formula, system, theory, remark, energy of the pre-reaction complex relative to the gas-phase molecule and the bare glass [eV]
PSG with a cation fraction P/(P + Si) of 1/9 (model Si32P4O74), "reaction Si-O + HCl → Si-Cl + H-O of one molecule with one Si-O bond, one scissile bond of 1.63 Å selected for a low-lying transition state, with 4 O around the target Si and 2 Si around the leaving O, whose other bond is at 137° to it", PBE0-D3(BJ) on r2SCAN+rVV10 geometries, not checked against measurements; the glass is a bond-switching model, -0.41